Calculated properties

compound & space group & theory & result \\
\hline
La$_{8}$SiSe$_{4}$S$_{3}$ & R-3m, no. 166 & r2SCAN+rVV10 & EFG tensor eigenvalue V$_{zz}$ for Si 0.06 ×10²¹ V/m²; Si quadrupolar asymmetry parameter η$_{Q}$ 0.00; EFG tensor eigenvalue V$_{zz}$ for S -0.76 ×10²¹ V/m²; S quadrupolar asymmetry parameter η$_{Q}$ 0.38; magnitude of C$_{Q}$(S) 1.28 MHz; highest nuclear quadrupole resonance frequency of sulfur 0.657 MHz \\
CaPdSi & Pnma & DFT (r2SCAN) & EFG tensor eigenvalue V$_{zz}$ for Ca 1.12 ×10²¹ V/m²; Ca quadrupolar asymmetry parameter η$_{Q}$ 0.39; magnitude of C$_{Q}$(Ca) 1.10 MHz; highest nuclear quadrupole resonance frequency of calcium 0.232 MHz; EFG tensor eigenvalue V$_{zz}$ for Pd 6.43 ×10²¹ V/m²; Pd quadrupolar asymmetry parameter η$_{Q}$ 0.44 \\
Au$_{4}$BiSb$_{3}$ & Pm-3m, no. 221 & DFT (r2SCAN) & EFG tensor eigenvalue V$_{zz}$ for Bi 0.00 ×10²¹ V/m²; EFG tensor eigenvalue V$_{zz}$ for Sb -1.35 ×10²¹ V/m²; Sb quadrupolar asymmetry parameter η$_{Q}$ 0.00; magnitude of C$_{Q}$(Sb) 17.7 MHz; highest nuclear quadrupole resonance frequency of antimony 5.31 MHz \\
Rh$_{5}$Ga$_{2}$Ge & Pbam, no. 55 & DFT (r2SCAN) & EFG tensor eigenvalue V$_{zz}$ for Ga 5.46 ×10²¹ V/m²; Ga quadrupolar asymmetry parameter η$_{Q}$ 0.09; magnitude of C$_{Q}$(Ga) 22.6 MHz; highest nuclear quadrupole resonance frequency of gallium 11.3 MHz; EFG tensor eigenvalue V$_{zz}$ for Ge 6.33 ×10²¹ V/m²; Ge quadrupolar asymmetry parameter η$_{Q}$ 0.35 \\